First-principles data

According to r²SCAN, the (110) surface of V2MoPd (P4/mmm) (10.8 Å film) has a mean distance to the nearest neighbour of 2.533 Å, a distance between the film's outermost nuclei of 8.581 Å and a shortest distance between two atoms of 2.476 Å.
According to HSE, the MgZn2Se2Te(010) surface (Cm) (8.3 Å thick) has a mean distance to the nearest neighbour of 2.474 Å, a distance between the film's outermost nuclei of 6.987 Å and a shortest distance between two atoms of 2.394 Å.
At the r²SCAN level, the Ta11Nb(010) surface (Cmmm) (7.0 Å thick) shows a mean distance to the nearest neighbour of 2.795 Å, a distance between the film's outermost nuclei of 4.580 Å and a shortest distance between two atoms of 2.783 Å.
According to HSE, the (11-20) surface of BaSrSbI (R3m) (9.8 Å film) has a mean distance to the nearest neighbour of 3.284 Å, a distance between the film's outermost nuclei of 7.653 Å and a shortest distance between two atoms of 3.183 Å.